DFT results

| Compound | Symmetry | Case | Method | Remark | Migration volume (positive if pressure raises the barrier) [Å3] | Strain derivative of the migration barrier for biaxial strain in the (001) plane (tensile positive), minimum over orientations [meV/%] | dE_m/dε for in-plane biaxial strain, (001) plane (ε > 0 in tension, max. over orientations) [meV/%] | (∂E_m/∂ε)_min over orientations, uniaxial stress along [110], tension positive [meV/%] | Maximum strain derivative of the migration barrier over orientations, uniaxial stress along [110] (tensile strain positive) [meV/%] |
|---|---|---|---|---|---|---|---|---|---|
| cubic Sc₂O₃ | Ia3̄, cubic | vacancy-mediated Mg diffusion on the Sc sublattice, path: the lowest for long-range travel, charge -4 | PBEsol | the pair may not be bound; a rival form or path lies close; not checked against measurements | 3.2 | -172 | 89 | -94 | 54 |